Formula & Symmetry & System & Theory & Theoretical bandgap [eV] & experiment \\
\hline
Ca$_6$Pt$_5$Ag & Cmmm & (010) facet, 7.3 Å film & r2SCAN & 0.0 & - \\
FrAgF$_5$ & C2/m & (100) facet, 8.9 Å film & HISS & 0.0 & - \\
La$_2$NiAl$_4$Ge$_2$ & I4/mmm & (101) facet, 12.4 Å film & HSE06 & 0.0 & - \\
Zr3N4 & R-3m & (11-20) surface, 8.5 Å film & r2SCAN & 1.2 & bulk Zr3N4 (phase not stated): band gap = 2.2 eV (approximate value) \\